Simulation summary

formula & space group & expt. & theory & remark & calculated E$_g$ [eV] \\
\hline
UCs$_3$S$_4$ & P2/c & - & DFT-HSE06 & - & 2.45 \\
CaIrGaSn & Amm2 & - & DFT-HSE06 & - & 0.00 \\
Ba$_2$GeTe$_3$ & C2/c & - & DFT-HSE06 & - & 2.26 \\
PdBiSb & P4/nmm & - & DFT-HSE06 & - & 0.00 \\
Cs$_3$BiP$_2$O$_8$ & P$\bar{3}$m1 & - & DFT-HSE06 & - & 5.11 \\
RhCrPtO$_6$ & P$\bar{3}$1c & - & DFT-HSE06 & - & 0.00 \\
TiGeF$_6$ & Fm$\bar{3}$m & - & DFT-HSE06 & - & 4.06 \\
Pu$_2$Na$_2$O$_7$ & C2/m & - & DFT-HSE06 & - & 1.86 \\
CrBiPoO$_6$ & P$\bar{3}$1c & - & DFT-HSE06 & - & 1.45 \\
LuCaIO$_6$ & P$\bar{3}$1c & - & DFT-HSE06 & - & 4.58 \\
K2PuCl4F2 & C2/m & - & r2SCAN+rVV10 & - & 1.49 \\
ZnMn$_2$C & R$\bar{3}$m & - & DFT-r2SCAN & - & 0.00 \\
Ta$_2$SrS$_6$ & C2/m & - & r2SCAN+rVV10 & - & 1.46 \\
C$_6$H$_6$Cl$_2$KNO$_3$S & P2$_1$/c & - & DFT-HSE06 & - & 4.40 \\
Au$_2$BaO$_4$ & I4$_1$/a & - & DFT-HSE06 & - & 3.10 \\
type-II clathrate Ge & Fd-3m & - & GW (G₀W₀@r2SCAN) & - & 1.40 \\
AgPd$_5$Sc$_3$ & P6$_3$/mcm & - & DFT-r2SCAN & - & 0.00 \\
Sr4BiTe3 & Pm-3m & - & DFT-HSE06 & - & 0.00 \\
Sr2ReO3N & Cmcm & - & DFT-HSE06 & - & 0.00 \\
Zr2Se2S & C2/m & - & DFT-HSE06 & - & 0.00 \\
GaK$_3$Te$_3$ & P2$_1$/c & - & DFT-HSE06 & - & 2.33 \\
Er2Ti2O5S2 & I4/mmm & band gap = 1.94 eV & DFT-HSE06 & 4f levels left out & 1.82 \\
Sn$_2$PtMg$_2$ & C2/m & - & DFT-r2SCAN & - & 0.00 \\
BiAu$_2$BaSb & P4/nmm & - & DFT-HSE06 & - & 0.00 \\
ZnAmPO & R$\bar{3}$m & - & DFT-HSE06 & - & 0.45 \\
Au$_3$La$_{10}$As$_8$O$_{10}$ & I4/m & - & DFT-r2SCAN & - & 0.00 \\
RuCoLa$_6$Ca$_2$ & Fm$\bar{3}$m & - & DFT-r2SCAN & - & 0.00 \\
Ta$_2$Gd$_3$N$_6$ & I4/mmm & - & DFT-HSE06 & - & 0.00 \\
ZnIr$_3$Cr$_2$ & P4/mmm & - & DFT-r2SCAN & - & 0.00 \\
SrLaCuTeSe2 & Cmcm & - & r2SCAN+rVV10 & - & 1.32 \\
CuTl$_2$LiSe$_4$ & I$\bar{4}$ & - & DFT-HSE06 & - & 0.59 \\
(C$_3$H$_6$O)(Br$_2$) & C2/c & - & r2SCAN+rVV10 & - & 2.61 \\